MACE-MPA-0 (machine-learned potential) gives LaNi2Si [R-3m] an energy of formation of -0.66 eV/atom. HSE06 gives MnRh2O4 [I41/amd] a calculated widest gap near the Fermi level of 2.730 eV, a calculated gap between filled and empty levels of 2.730 eV and a largest spin moment on one atom of 4.489 μB. PBEsol gives a neutral Ge vacancy in GeSiO4 [P-421m] (24-atom cell) a mean outward shift of the defect site's first shell of neighbours of 0.083 Å and a largest shift of a host atom of 0.111 Å. PBE+D3(BJ) gives TiWMoReS8 [Pmm2] a calculated band gap of 0.00 eV. PBEsol predicts that the (10-10) surface plane of hexagonal close-packed technetium (9.4 Å thick layer) has a surface energy of 2.92 J/m2. optB88-vdW predicts that Ru2Al3 [I4/mmm] has a density of states within about 0.4 eV of the Fermi level of 0.306 states/eV per atom. PBE+D3(BJ) gives Li2Al2Si3GeO12 [P1] a hole mass (harmonic mean over directions) of 2.176 m_e. AM05 gives a neutral interstitial F atom in GeSi5 [P3m1] (in the germanium-rich limit, using a cell of 24 atoms) (remark: doubtful: it includes the strain energy of another functional's geometry) a defect formation energy of -1.38 eV. optB88-vdW gives the (100) surface plane of LiIr3 [Imm2] (4.0 Å thick layer) a density of states within about 0.2 eV of the Fermi level of 1.279 states/eV per atom. PBEsol predicts that a neutral Si vacancy in TiSi2O6 [C222] (36-atom cell, from the pure elements) (remark: doubtful) has a defect formation energy of 13.34 eV. PBE gives EuCo2Si2 [I4/mmm] a net moment of 1.36 μB/atom. r2SCAN predicts that a 2D slab of lanthanum tritelluride (LaTe3) has a density of states within about 0.4 eV of the Fermi level of 0.655 states/eV per atom. MACE-MPA-0 (machine-learned potential) gives La4Sn2Pb [I-42d] a volume of 33.9 Å³/atom. HSE06@PBE gives the (110) surface of SnSeS [Imma] (13.3 Å film) a calculated smallest direct gap of 1.214 eV. PBEsol gives the (100) surface plane of lithium calcium silicate (Li2CaSiO4) [I-42m] (7.5 Å thick layer) a mean distance to the nearest neighbour of 1.785 Å, a distance between the film's outermost nuclei of 6.886 Å and a shortest distance between two atoms of 1.625 Å. r2SCAN predicts that the (001) surface plane of FeSi-type AlPt (9.7 Å thick layer) has a work function of 4.52 eV.